Simulation summary

| crystal | case | method | remark | reaction enthalpy at 298 K [eV] |
|---|---|---|---|---|
| reaction Mo(PhEt)2(g) + 8 HCHO(g) → Mo(s) + 8 C2H2(g) + 8 CO(g) + 10 H2(g) | PhEt: ethylbenzene | CCSD(T) with measured sublimation enthalpies | - | 16.81 |
| reaction Ir(C2H4)2Cp(g) + 125/12 O2(g) → Ir(s) + 9 CO2(g) + 11/3 H2(g) + 17/6 H2O(g) | - | CCSD(T) with measured sublimation enthalpies | - | -46.27 |
| reaction TaBr5(g) + 9 SiH3Cl(g) → TaSi2(s) + 5/2 SiBr2(g) + 9/2 SiCl2(g) + 27/2 H2(g) | - | ωB97M(2) with measured sublimation enthalpies and rev-vdW-DF2's formation energy of the solid | the same calculation in ωB97M-V missed its lab check | 8.44 |
| the reaction RuOF4(g) + 2 CH3CH2OH(g) → Ru(s) + 2 CH3CHO(g) + 1/2 O2(g) + 4 HF(g) | - | ωB97M(2) with measured sublimation enthalpies | the same calculation in ωB97M-V missed its lab check | -1.76 |
| reaction Ni(CH2CHCH2)2(g) + 3 Al(CH3)3(g) → NiAl3(s) + 15/2 C2H2(g) + 11 H2(g) | - | CCSD(T) with measured sublimation enthalpies and rev-vdW-DF2's formation energy of the solid | - | 16.24 |
| reaction 14 Al(CH3)2Cl(g) + TiF4(g) → Al3Ti(s) + 7 Al(CH3)Cl2(g) + 4 AlF(g) + 21 CH3(g) | - | ωB97M-V with measured sublimation enthalpies and rev-vdW-DF2's formation energy of the solid | this method missed its lab check | 41.60 |
| NiSi₂ deposition via Ni(PF₃)₄(g) + 2 SiHCl₃(g) + 2 H₂(g) → NiSi₂(s) + 4 PF₃(g) + 6 HCl(g) | - | CCSD(T) with measured sublimation enthalpies and rev-vdW-DF2's formation energy of the solid | - | 5.04 |
| the reaction 5 TaF5(g) + 37/8 Si2Cl6(g) + 111/8 H2(g) → Ta5Si3(s) + 25/4 SiF4(g) + 111/4 HCl(g) | - | CCSD(T) with measured sublimation enthalpies and rev-vdW-DF2's formation energy of the solid | - | 7.04 |
| the reaction 1/2 [NiCl2]2(g) + 1/2 Si3H8(g) → NiSi(s) + 1/2 SiCl4(g) + 2 H2(g) | - | ωB97M-V with measured sublimation enthalpies and rev-vdW-DF2's formation energy of the solid | this method missed its lab check | -3.50 |
| reaction 3/4 [AlH(CH3)2]2(g) + 1/2 [RhCl3]2(g) → Rh(s) + 3/2 Al(CH3)Cl2(g) + 3/2 CH4(g) | - | CCSD(T) with measured sublimation enthalpies | - | -6.31 |
| reaction TiCpCl3(g) + 7/2 SiH3N(CH3)2(g) → TiSi2(s) + 7/2 CH3NCH2(g) + 3/2 SiCl2(g) + 5/2 C2H4(g) + 9/2 H2(g) | - | ωB97M-V with measured sublimation enthalpies and rev-vdW-DF2's formation energy of the solid | this method missed its lab check | 6.65 |
| the reaction Ni(tmeda)Cl2(g) + 2 Al(C2H5)3(g) → Ni(s) + 2 Al(C2H5)2Cl(g) + tmeda(g) + C2H4(g) + C2H6(g) | tmeda: tetramethylethylenediamine | ωB97M(2) with measured sublimation enthalpies | the same calculation in ωB97M-V missed its lab check | -0.85 |